crystal  symmetry  system  theory  remark  result
Ni3P  Cmcm  (001) surface, 9.9 Å film  PBEsol+DMFT  -  max. long-lived d moment (PM state) 0.105 Bohr magnetons; largest instantaneous d-electron local moment 0.995 Bohr magnetons; quasiparticle mass renormalization 1.422
DyAgPb  P63mc  -  HSE12s  -  net magnetization 1.68 Bohr magnetons per atom
CaZn$_2$Al$_2$  I4/mmm  -  PET-OMat-S (machine-learned potential)  -  E$_f$ -0.29 eV atom⁻¹
HfTi$_2$Si$_2$  P4/mbm  (100) facet, t$_{film}$ = 3.4 Å  r2SCAN  -  vacuum work function 4.01 eV
MnCo2Ge  Fm-3m  Ta substituting for Ge, 25% Ta  r2SCAN  -  density of electronic states g(E) within roughly 0.4 eV on either side of the Fermi level 0.302 states/eV per atom; DOS spin polarization near E$_F$ 60.06 %; net spin magnetisation per cell 21 Bohr magnetons; highest spin magnetic moment among all atomic sites 3.527 Bohr magnetons
Co$_2$Pt$_2$PdNi  P4mm  Ru substitutional on Co (Ru$_{\mathrm{Co}}$) (next to 4 Co and 8 Pt), dopant: Ru, 25%  r2SCAN  -  density of electronic states g(E) within roughly 0.4 eV on either side of the Fermi level 0.967 states/eV per atom; DOS spin polarization near E$_F$ -46.17 %; net spin magnetisation per cell 11.41 Bohr magnetons; highest spin magnetic moment among all atomic sites 2.230 Bohr magnetons
K5AuI4  I4/mmm  neutral Li interstitial, 30-atom cell, from the pure elements  SCAN+rVV10  doubtful: it includes the strain energy of another functional's geometry  ΔE$_f$ 0.86 eV
RhSn$_2$  Fm$\bar{3}$m  (110) facet, t$_{film}$ = 11.2 Å  r2SCAN  -  average distance from each atom to its closest neighbor 2.701 Å; slab thickness between the outermost nuclei 9.029 Å; shortest interatomic distance 2.645 Å
stannite Cu2HgSiTe4  I-42m  Ga substituting for Cu, 1 in 8  MACE-MPA-0 (machine-learned potential)  -  substitutional energy 0.40 eV
Zr$_4$RuPd  P4/mmm  -  HSE06  -  density of electronic states g(E) within roughly 0.4 eV on either side of the Fermi level 0.606 states/eV per atom
SbAt$_3$  R$\bar{3}$  2D sheet, 1 monolayer  HSE06+D3(BJ)  -  m$_e$* 0.24 m_0
SrIr2As2  I4/mmm  -  r2SCAN  -  E$_f$ -0.70 eV atom⁻¹
V4SbSe8  F-43m  -  r2SCAN  -  a-axis length 10.60 Å; density 5.341 g/cc; average distance from each atom to its closest neighbor 2.542 Å; shortest interatomic distance 2.480 Å
rhombohedral barium bismuth oxide  -  K substitutional on Bi (K$_{\mathrm{Bi}}$) (site 2 of 2), 1/8 substitution  r²SCAN+SOC  -  substitutional energy 0.24 eV
YZnPS  R$\bar{3}$m  2D sheet, 1 monolayer  r²SCAN+D3(BJ)-ATM  doubtful  m$_e$* 0.29 m_0
SnMoO$_4$  I4$_1$md  (110) facet, t$_{film}$ = 4.7 Å  r2SCAN  not the ground state  conduction band minimum below the vacuum level 3.85 eV
distrontium stannate  Fddd  -  AM05  -  E$_f$ -2.35 eV atom⁻¹
NaRaAgAs$_2$  F222  -  PET-MAD-S 1.6 (machine-learned potential)  -  Hill-averaged shear modulus G$_H$ 23.54 GPa; E$_{Hill}$ 59.70 GPa; ν$_{VRH}$ 0.268; polycrystalline longitudinal sound velocity 3.369 km s⁻¹; shear sound speed (polycrystalline) 1.897 km s⁻¹; Debye temperature from elastic wave velocities 212.8 K
FeAlF$_6$  R$\bar{3}$  neutral antisite Fe on the Al sublattice (Fe$_{\mathrm{Al}}$), 32 atoms per supercell, pure elements as reference  HSE06  doubtful  ΔE$_f$ 4.46 eV
diplatinum silicide  P31m  -  HSE06  -  density of electronic states g(E) within roughly 0.4 eV on either side of the Fermi level 0.161 states/eV per atom
Mg$_2$Rh$_5$GaB$_2$  P4/mbm  Cl substitutional on B (Cl$_{\mathrm{B}}$), 1/8 substitution  AM05  doubtful: it includes the strain energy of another functional's geometry  substitutional energy 4.36 eV
L12 VRh$_3$  -  Bi substitutional on Rh (Bi$_{\mathrm{Rh}}$), 1/24 substitution  r2SCAN  doubtful: the average over energy may be far from the value at the Fermi level itself, and can even change the other way  density of electronic states g(E) within roughly 0.4 eV on either side of the Fermi level 0.764 states/eV per atom
Pd$_6$Ge$_2$Sb  P$\bar{6}$2m  (10$\bar{1}$0) facet, t$_{film}$ = 18.5 Å  MS0  -  vacuum work function 4.58 eV
Sr$_2$IrGa$_2$  C2/m  (010) facet, t$_{film}$ = 4.3 Å  HSE06  -  vacuum work function 2.06 eV
LaRuIn$_4$  Pmma  (001) facet, t$_{film}$ = 22.2 Å  r²SCAN+SOC  -  density of electronic states g(E) within roughly 0.2 eV on either side of the Fermi level 0.482 states/eV per atom
La$_3$Au$_3$Sb$_4$  I$\bar{4}$3d  Hg substitutional on Au (Hg$_{\mathrm{Au}}$), 1/12 substitution  PBEsol  doubtful  substitutional energy 1.04 eV
MnP-type molybdenum monoarsenide  -  -  PBEsol  -  calculated band gap 0.00 eV
Zn2SiF8  C2/m  (010) surface, 9.7 Å film  AM05  -  E$_{vac}$ − E$_{VBM}$ 8.12 eV
Mg3Rh3Bi  R-3m  Ge substituting for Bi, 1 in 4  PBEsol  -  density of electronic states g(E) within roughly 0.4 eV on either side of the Fermi level 0.373 states/eV per atom
NiCu4  I4/mmm  (101) surface, 5.0 Å film  PBEsol  -  surface energy per unit area 2.13 J m⁻²
TiTaNiAu  P4mm  (110) facet, t$_{film}$ = 9.0 Å  PBEsol  -  surface energy per unit area 2.15 J m⁻²
trihafnium tetranitride  C2/m  -  HSE06  -  E$_f$ -1.73 eV atom⁻¹